Calculated properties

Formula, Case, Functional, Remark, Kinetic energy of the reflected Ar [eV], Share of its energy that the reflected Ar keeps [%], Exit angle of the reflected Ar (from the normal) [degrees], Scattering angle of the reflected Ar (from its incident direction) [degrees]
H/Si(111) at 1 ML on top Si sites with 5.2 H atoms per nm² swapped for Cl, "one impact of a neutral 50 eV Ar atom, θi = 0°, b = 1.16 Å from Cl at +2.0 Å and 1.16 Å from Si at −0.1 Å relative to the top, T_slab = 0 K", r2SCAN molecular dynamics, "not checked against measurements; the slab is thin for this impact; one trajectory, not a mean", 2.31, 4.6, 28, 152